Computed values

We ran ωB97M-V/SMD//B3LYP-D4 with no outer waters on [WO₃(C₉H₆NO)(OH)]²⁻ in aqueous solution (distorted octahedral, singlet, ligand bound by 1 phenolic O and 1 ring N; ligand, in any protonation state: 8-hydroxyquinolinate) and found that its WBO(W–O, ligand phenolic) is 0.35, its WBI between W and the donor N atom in the ligand ring is 0.23, its lowest W–oxo Wiberg bond index is 1.35, its largest W=O Wiberg bond index is 1.41 and its tungsten–hydroxo Wiberg bond order (WBO) is 0.49.